First-principles data

Task: estimate the r2SCAN on r2SCAN+rVV10 geometries result for intact adsorbed H2O on bare amorphous Al2O3 (coverage 0.90 per nm²) (remark: one small patch, and a learned potential made the glass; at best metastable, as a reacted form is lower).
Answer: E_vac(with adsorbate) − E_vac(without adsorbate) -0.29 eV

Task: estimate the r2SCAN on r2SCAN+rVV10 geometries result for the adsorbed product of the step O-H* + TaCl5 → O-TaCl4* + HCl on hydroxyl-covered monoclinic HfO2(-111) with OH densities of 2.3 nm⁻² (terminal) and 2.3 nm⁻² (bridging) (coverage 0.76 per nm²) (remark: the product may have lower forms).
Answer: E_vac(with adsorbate) − E_vac(without adsorbate) 0.76 eV

Q: What does r2SCAN on r2SCAN+rVV10 geometries give for intact adsorbed SiH2(NHtBu)2 on silanol-terminated SiO2 (α-cristobalite, (101) face) with 4.9 single ≡Si–OH sites per nm² (coverage 0.61 per nm²)?
A: The E_vac(with adsorbate) − E_vac(without adsorbate) is -0.76 eV.

Task: estimate the r2SCAN on r2SCAN+rVV10 geometries result for intact adsorbed SiCl4 on amorphous Si3N4 with 4.3 NH2 and 4.3 NH per nm² (coverage 0.86 per nm²) (remark: one small patch, and a learned potential made the glass; the surface is metastable, as it has a lower form; a bond of the surface opens).
Answer: E_vac(with adsorbate) − E_vac(without adsorbate) 1.58 eV

Task: estimate the r2SCAN on r2SCAN+rVV10 geometries result for intact adsorbed AlHMe2 on bare Si(100) in the p(2×2) buckled-dimer reconstruction (coverage 0.85 per nm²) (remark: at best metastable, as a reacted form is lower).
Answer: E_vac(with adsorbate) − E_vac(without adsorbate) -0.68 eV

Q: What does r2SCAN on r2SCAN+rVV10 geometries give for intact adsorbed BCl3 on a-InGaZnO4 (6.9 OH/nm²) (coverage 0.86 per nm²) (remark: one small patch, and a learned potential made the glass; the surface is metastable, as it has a lower form; a bond of the surface opens)?
A: The E_vac(with adsorbate) − E_vac(without adsorbate) is 0.48 eV.

Q: What does r2SCAN on r2SCAN+rVV10 geometries give for reacted ClF3 (split into ClF (on O) and 2 × F (on Zr)) on (-111)-oriented monoclinic ZrO2 after surface hydroxylation (4.5 × 10¹⁴ OH/cm² in bridging sites) (coverage 0.75 per nm²) (remark: other products may be lower)?
A: The E_vac(with adsorbate) − E_vac(without adsorbate) is 0.75 eV.

Q: What does r2SCAN on r2SCAN+rVV10 geometries give for reacted CO2 (inserted into a surface Ge-Si bond) on Si0.5Ge0.5(100), with OH on each dimer's Si and H on its Ge, on alternate sides of the row (coverage 0.82 per nm²) (remark: one random arrangement of the alloy; other products may be lower)?
A: The E_vac(with adsorbate) − E_vac(without adsorbate) is 0.35 eV.

Task: estimate the r2SCAN on r2SCAN+rVV10 geometries result for reacted HF (split into F (on Mg) and H2O (with OH from the slab, with no bond to the surface)) on hydroxyl-terminated MgO(111) with 13.1 bridging OH groups per square nanometer (coverage 1.09 per nm²) (remark: other products may be lower).
Answer: E_vac(with adsorbate) − E_vac(without adsorbate) 0.48 eV